Calculated properties

Q: What does rev-vdW-DF2 give for the reaction Ta((CH3)3CN)(HN(CH3)2)(N(CH3)2)(NH2)* → Ta((CH3)3CN)(N(CH3)2)(NH2)* + HN(CH3)2* on N-terminated ε-TaN(10-11)?
A: The tantalum-nitrogen distance in the activated complex (bond being broken) is 3.26 Å, the magnitude of the imaginary vibrational wavenumber at the saddle point, slab kept rigid is 93 cm⁻¹, the net Bader charge of the adsorbate at the transition state is -0.26 e and the ZPE correction to the forward barrier is -0.13 eV.